r2SCAN meta-GGA predicts that indium (No. 142) has an absorptive part of the interband relative permittivity at 0.5 eV of 197, an absorptive part of the interband relative permittivity at 0.75 eV of 104, an absorptive part of the interband relative permittivity at 1 eV of 67, an absorptive part of the interband relative permittivity at 1.25 eV of 43, an absorptive part of the interband relative permittivity at 1.5 eV of 29 and an absorptive part of the interband relative permittivity at 2 eV of 14. r2SCAN meta-GGA predicts that BaLa2Mg9 (No. 166) has an absorptive part of the interband relative permittivity at 3 eV of 8.6 and an absorptive part of the interband relative permittivity at 5 eV of 2.7. r2SCAN meta-GGA predicts that PdCu2Ag (Fm-3m) has an absorptive part of the interband relative permittivity at 0.5 eV of 81, an absorptive part of the interband relative permittivity at 0.75 eV of 27, an absorptive part of the interband relative permittivity at 1 eV of 14, an absorptive part of the interband relative permittivity at 1.25 eV of 14, an absorptive part of the interband relative permittivity at 1.5 eV of 13 and an absorptive part of the interband relative permittivity at 2 eV of 13. r2SCAN meta-GGA gives TmPtIn (No. 189) an absorptive part of the interband relative permittivity at 0.5 eV of 36, an absorptive part of the interband relative permittivity at 0.75 eV of 24, an absorptive part of the interband relative permittivity at 1 eV of 24, an absorptive part of the interband relative permittivity at 1.25 eV of 20, an absorptive part of the interband relative permittivity at 1.5 eV of 20 and an absorptive part of the interband relative permittivity at 2 eV of 17. r2SCAN meta-GGA gives Nb2BP (P63/mmc) an absorptive part of the interband relative permittivity at 0.5 eV of 35, an absorptive part of the interband relative permittivity at 0.75 eV of 36, an absorptive part of the interband relative permittivity at 1 eV of 32, an absorptive part of the interband relative permittivity at 1.25 eV of 31, an absorptive part of the interband relative permittivity at 1.5 eV of 28 and an absorptive part of the interband relative permittivity at 2 eV of 15. r2SCAN meta-GGA gives BaAgAl (No. 14) an absorptive part of the interband relative permittivity at 0.5 eV of 55, an absorptive part of the interband relative permittivity at 0.75 eV of 40, an absorptive part of the interband relative permittivity at 1 eV of 34, an absorptive part of the interband relative permittivity at 1.25 eV of 30, an absorptive part of the interband relative permittivity at 1.5 eV of 21 and an absorptive part of the interband relative permittivity at 2 eV of 13. r2SCAN meta-GGA predicts that YPt4Zn (F-43m) has an absorptive part of the interband relative permittivity at 3 eV of 12 and an absorptive part of the interband relative permittivity at 5 eV of 7.6. r2SCAN meta-GGA gives Sc5Au4Zn (P4/mmm) an absorptive part of the interband relative permittivity at 3 eV of 8.1 and an absorptive part of the interband relative permittivity at 5 eV of 7.6. r2SCAN meta-GGA predicts that YPt2Al (No. 194) has an absorptive part of the interband relative permittivity at 3 eV of 9.6 and an absorptive part of the interband relative permittivity at 5 eV of 5.9. r2SCAN meta-GGA predicts that Ca2IrZn3Ge4 (No. 115) has an absorptive part of the interband relative permittivity at 3 eV of 13 and an absorptive part of the interband relative permittivity at 5 eV of 9.0. r2SCAN meta-GGA gives Mg4Pd2In (No. 194) an absorptive part of the interband relative permittivity at 0.5 eV of 79, an absorptive part of the interband relative permittivity at 0.75 eV of 43, an absorptive part of the interband relative permittivity at 1 eV of 40, an absorptive part of the interband relative permittivity at 1.25 eV of 33, an absorptive part of the interband relative permittivity at 1.5 eV of 26 and an absorptive part of the interband relative permittivity at 2 eV of 15. r2SCAN meta-GGA gives Co3AuSi6 (No. 166) an absorptive part of the interband relative permittivity at 0.5 eV of 41, an absorptive part of the interband relative permittivity at 0.75 eV of 30, an absorptive part of the interband relative permittivity at 1 eV of 17, an absorptive part of the interband relative permittivity at 1.25 eV of 14, an absorptive part of the interband relative permittivity at 1.5 eV of 11 and an absorptive part of the interband relative permittivity at 2 eV of 10.